Simulation summary

r²SCAN run on AlPS3Se (space group P1, No. 1), 600 K finished: median free path (heat carriers) = 22 nm, median speed (heat carriers) = 2.5 km/s, median lifetime (heat carriers) = 8.1 ps